DFT results

formula & symmetry & system & functional & remark & result \\
\hline
BaSr3Ti4O12 & P4/mmm & - & r²SCAN+U & - & formation enthalpy -3.4 eV per atom \\
monoclinic AgPd2F5 & C2/m & - & DFT-r2SCAN & - & atomic volume 14 Å³/atom \\
orthorhombic Hf3O3N2 & Cmcm & - & DFT-HSE06 & - & formation enthalpy -2.8 eV per atom \\
orthorhombic RhAg24Sn7 & Imm2 & - & DFT-r2SCAN & - & atomic volume 18 Å³/atom \\
tetragonal SmCo4Sn6 & I-42m & - & r²SCAN+rVV10 & - & formation enthalpy -0.2 eV per atom \\
rhombohedral P4N3Cl11 & R3 & - & r²SCAN+rVV10 & - & atomic volume 25 Å³/atom \\
orthorhombic Sc3VO6 & Ibca & - & r²SCAN+U & the magnetic order is undecided & largest local moment 1.55 μB; magnetization 0.00 T; energy of the lowest non-ferromagnetic order relative to the ferromagnetic state -0.3 meV per magnetic atom \\
orthorhombic BaTa2O6 & Pbam & - & DFT-HSE06 & - & B (HSE06) 134 GPa; G_HSE06 71 GPa; E (HSE06) 181 GPa \\
Zr6PtSn & Pm-3 & - & DFT-r2SCAN & - & formation enthalpy -0.5 eV per atom \\
monoclinic As4Te3Se3 & Cm & - & r²SCAN+rVV10 & - & formation enthalpy -0.1 eV per atom \\
rhombohedral Sn2O3 & R-3 & - & rev-vdW-DF2 & - & atomic volume 17 Å³/atom \\
tetragonal Ag2CuSbTe4 & I-42m & - & r²SCAN+rVV10 & - & bulk elastic modulus 49 GPa \\
La2Hf2O7 pyrochlore & - & (211) slab & r²SCAN+rVV10 & - & γ_surf 2.1 J m-2 \\
Zr2PtAl3 & P63/mmc & (10-10) surface & the study of adsorption in HSE06 (starting from r²SCAN's structures) & - & E_ads(H) from HSE06 -1.00 eV; E_ads(S) from HSE06 -3.16 eV; difference in adsorption energies (H minus S) at the HSE06 level 2.16 eV \\
trigonal Ti4CuO2 & P-3m1 & - & DFT-r2SCAN & - & bulk elastic modulus 179 GPa \\
tetragonal Mg3In5 & I4/mmm & (101) slab & DFT-r2SCAN & - & adsorption energy of OH calculated with the r²SCAN functional -1.53 eV; adsorption energy of OOH calculated with the r²SCAN functional 2.79 eV; ΔE_ad(OH) − ΔE_ad(OOH) from DFT with r²SCAN -4.328 eV \\